Calculated properties

Formula & Symmetry & Method & Result \\
\hline
CaSb$_{4}$Te$_{7}$ & P$\bar{3}$m1 & r2SCAN+rVV10 & m$_{e}$* in the ab plane 0.34 m_0; effective electron mass in the c direction 1.5 m_0 \\
CsMnSbCl$_{6}$ & P312 & r2SCAN+U+rVV10 & m$_{e}$* in the ab plane 1.7 m_0; effective electron mass in the c direction 2.5 m_0 \\
CaPdGeO$_{5}$ & C2/c & r2SCAN & effective mass of electrons at an angle of 12° to the normal of the (100) plane 0.61 m_0; m$_{e}$* along b 0.90 m_0; electron m* at 12° relative to the c axis 3.7 m_0 \\
Tl$_{3}$At$_{2}$Br & Immm & r2SCAN+rVV10 & m$_{e}$* along a 0.28 m_0; effective electron mass in the c direction 0.28 m_0; m$_{e}$* along b 0.33 m_0 \\
C$_{12}$H$_{14}$N$_{6}$O & Cc & r2SCAN+rVV10 & m$_{e}$* at 3° from [101] 5.7 m_0; m$_{e}$* along b 9.2 m_0; electron m* at 22° relative to the c axis 12 m_0 \\
Na2La2PaSe6 & C2/m & r2SCAN+rVV10 & effective mass of electrons at an angle of 18° to the normal of the (100) plane 2.1 m_0; m$_{e}$* along b 2.8 m_0; electron m* at 18° relative to the c axis 3.2 m_0 \\
RbBaDyBr$_{6}$ & P$\bar{3}$1c & r2SCAN+rVV10 & m$_{e}$* in the ab plane 2.3 m_0; effective electron mass in the c direction 13 m_0 \\
AlSiO3(OH) & P21/c & r2SCAN & electron m* at 8° relative to the a–b plane normal 0.40 m_0; m$_{e}$* along b 0.44 m_0; electron mass 8° off the a-axis 0.45 m_0 \\
Ba5F2N4Pu & Amm2 & r2SCAN & m$_{e}$* along b 0.44 m_0; m$_{e}$* along a 0.51 m_0; effective electron mass in the c direction 0.92 m_0 \\
dicalcium ferrite & Pbam & r2SCAN+U & effective electron mass in the c direction 1.4 m_0; m$_{e}$* along b 1.7 m_0; m$_{e}$* along a 2.3 m_0 \\
SrPuBr6 & R-3 & r2SCAN+rVV10 & m$_{e}$* in the ab plane 25 m_0; effective electron mass in the c direction 8.2 m_0 \\
Ag$_{2}$Al$_{2}$SeS$_{3}$ & C2 & r2SCAN & electron m* at 23° relative to the a–b plane normal 0.22 m_0; m$_{e}$* along b 0.24 m_0; electron mass 23° off the a-axis 0.24 m_0 \\
SrBeTh$_{2}$N$_{4}$ & Cmcm & r2SCAN & m$_{e}$* along a 0.45 m_0; m$_{e}$* along b 0.65 m_0; effective electron mass in the c direction 1.0 m_0 \\
HgZnGeS$_{4}$ & I$\bar{4}$ & r2SCAN & m$_{e}$* in the ab plane 0.24 m_0; effective electron mass in the c direction 0.28 m_0 \\
Cs$_{2}$SnAs$_{2}$Se$_{9}$ & P2$_{1}$ & r2SCAN+rVV10 & m$_{e}$* along b 0.33 m_0; effective mass of electrons at an angle of 15° to the normal of the (100) plane 0.57 m_0; electron m* at 15° relative to the c axis 0.72 m_0 \\
LiTl(SeO$_{4}$)$_{2}$ & C2/m & r2SCAN & m$_{e}$* along b 0.39 m_0; electron mass 18° off the a-axis 0.63 m_0; electron m* at 18° relative to the a–b plane normal 0.78 m_0 \\
KU(PO$_{4}$)$_{2}$ & R$\bar{3}$ & r2SCAN+U & m$_{e}$* in the ab plane 7.0 m_0 \\
RbNaLiP & R3m & r2SCAN+rVV10 & m$_{e}$* in the ab plane 0.20 m_0; effective electron mass in the c direction 0.18 m_0 \\
Sr$_{4}$PtZr$_{3}$O$_{12}$ & P$\bar{1}$ & r2SCAN & m$_{e}$* at 20° from [110] 0.34 m_0; m$_{e}$* at 20° from [1$\bar{1}$0] 0.37 m_0; effective electron mass in the c direction 35 m_0 \\
CsICl6 & C2/c & r2SCAN+rVV10 & m$_{e}$* at 16° from [101] 1.3 m_0; m$_{e}$* at 15° from [10$\bar{1}$] 4.9 m_0; m$_{e}$* along b 8.9 m_0 \\
NaAc$_{2}$NbO$_{6}$ & P2$_{1}$/c & r2SCAN & m$_{e}$* along b 1.6 m_0; m$_{e}$* at 23° from [101] 2.9 m_0; m$_{e}$* at 12° from [10$\bar{1}$] 4.3 m_0 \\
C$_{11}$H$_{13}$FO$_{4}$ & C2 & r2SCAN+rVV10 & m$_{e}$* along b 2.8 m_0; m$_{e}$* along a 12 m_0 \\
RbGeH$_{2}$ & C2 & r2SCAN+rVV10 & electron m* at 2° relative to the c axis 0.34 m_0; m$_{e}$* along b 0.45 m_0; effective mass of electrons at an angle of 2° to the normal of the (100) plane 0.57 m_0 \\
Cu$_{4}$GeP$_{10}$ & R3m & r2SCAN & m$_{e}$* in the ab plane 0.23 m_0; effective electron mass in the c direction 0.24 m_0 \\